[r2SCAN meta-GGA] amorphous InGaZnO4 (cooled at 270 K/ps), Zn atom (bonded to 4 O; 3.05 Å from the defect) at an O vacancy (charge +2; the missing O was bonded to 2 In and 1 Zn; nearest metals Zn at 2.0 Å, In at 2.5 Å, In at 2.6 Å, Zn at 2.8 Å and Zn at 3.0 Å) (remark: not checked against measurements; a learned potential made the glass; includes a lasting rearrangement of the glass; without the cell's charged background, about 0.2 eV higher per unit of positive charge; with the core hole its sign may differ): initial-state ΔBE(Zn 1s) vs. the Zn mean in the defect-free film = 0.23 eV, initial-state chemical shift of the Zn 1s XPS binding energy from the same atom's defect-free value = 0.07 eV